formula & system & method & remark & result \\
\hline
Ga-Zn-O in the amorphous phase (Ga:Zn at. ratio 2:1) & Ga atom (bonded to 4 O; 3.82 Å from the defect) at an O vacancy (charge +2; the missing O was bonded to 2 Ga and 1 Zn; nearest metals Zn at 2.2 Å, Ga at 2.7 Å, Ga at 3.3 Å, Ga at 3.5 Å and Zn at 3.5 Å) & LAK on r2SCAN geometries & such values missed their lab check; a learned potential made the glass & ⁷¹Ga quadrupolar coupling constant C_Q -10.7 MHz \\
amorphous indium gallium zinc oxide with an atomic ratio of In:Ga:Zn = 1:2:1 & Ga atom (bonded to 4 O; 3.06 Å from the defect) at an O vacancy (charge 0; the missing O was bonded to 2 Ga and 1 Zn; nearest metals Ga at 1.6 Å, Ga at 1.9 Å, Zn at 2.6 Å, Ga at 3.0 Å and Ga at 3.1 Å) & HSE06 on r2SCAN geometries & such values missed their lab check; a learned potential made the glass & ⁷¹Ga quadrupolar coupling constant C_Q 9.1 MHz \\
Ga-Zn-O in the amorphous phase (Ga:Zn at. ratio 1:5) & Ga atom (bonded to 5 O; to 4 O without the defect; 2.63 Å from the defect) at interstitial H (charge -1; as a hydroxyl; nearest metals Zn at 2.4 Å, Zn at 2.4 Å, Zn at 2.5 Å, Ga at 2.6 Å and Zn at 2.8 Å) & HSE06 on r2SCAN geometries & such values missed their lab check; a learned potential made the glass; metals trap two of the electrons, and in HSE06 such forms are almost never as stable as charge +1; the sign means little, as η is near 1 & ⁷¹Ga quadrupolar coupling constant C_Q -15.2 MHz \\
amorphous InGaZnO$_4$ quenched at 3 K/ps & Ga atom (bonded to 4 O; 3.69 Å from the defect) at an O vacancy with one H 2.2 Å away (charge -1; as H on metal; the missing O was bonded to 2 Ga and 1 Zn; the metals nearest to the vacant site are Ga at 1.6 Å, Ga at 1.6 Å, Zn at 2.1 Å, Ga at 3.2 Å and Zn at 3.4 Å) & r2SCAN & such values missed their lab check; a learned potential made the glass; metals trap two of the electrons, and in HSE06 such forms are almost never as stable as charge +1 & ⁷¹Ga quadrupolar coupling constant C_Q -20.4 MHz; electric field gradient asymmetry parameter 0.67 \\
amorphous In-Ga oxide (In:Ga = 1:2) & Ga atom (bonded to 4 O at 1.82 to 1.86 Å), defect-free, quenched sample 7 & HSE06 on r2SCAN geometries & such values missed their lab check; a learned potential made the glass & ⁷¹Ga quadrupolar coupling constant C_Q 12.7 MHz \\
Ga-Zn-O in the amorphous phase (Ga:Zn at. ratio 1:1) & Ga atom (bonded to 4 O at 1.81 to 1.89 Å) (the lower in coupling of 2 such), sample 5, generated by quenching, no defect introduced & r2SCAN & such values missed their lab check; a learned potential made the glass & ⁷¹Ga quadrupolar coupling constant C_Q -14.6 MHz; electric field gradient asymmetry parameter 0.82 \\
Ga-Zn-O in the amorphous phase (Ga:Zn at. ratio 5:1) & Ga atom (bonded to 4 O; 3.07 Å from the defect) at an O vacancy holding one H (charge +1; as H on metal; the missing O was bonded to 3 Ga; nearest metals Ga at 1.6 Å, Ga at 2.0 Å, Ga at 3.0 Å, Ga at 3.1 Å and Zn at 3.3 Å) & r2SCAN & such values missed their lab check; a learned potential made the glass; includes a lasting rearrangement of the glass & ⁷¹Ga quadrupolar coupling constant C_Q -26.0 MHz; electric field gradient asymmetry parameter 0.32 \\
amorphous indium gallium zinc oxide with an atomic ratio of In:Ga:Zn = 1:4:1 & Ga atom (bonded to 4 O at 1.83 to 1.87 Å) (the lower in coupling of 2 such), sample 8, generated by quenching, no defect introduced & HSE06 on r2SCAN geometries & such values missed their lab check; a learned potential made the glass & ⁷¹Ga quadrupolar coupling constant C_Q -14.0 MHz \\